Computed values

Crystal, System, Method, Remark, "net energy change on reaction, ΔE [eV]"
Rh(111) clean surface, "reaction C5H5* → C5H4* + H* (ligand's decomposition on a metal; following CpH → C5H5* + H), periodic surface cell, 0.99 nm²", rev-vdW-DF2//r2SCAN+rVV10, not checked against measurements; its electronic state is in doubt; r2SCAN+rVV10's magnetism here may be an artefact, 0.68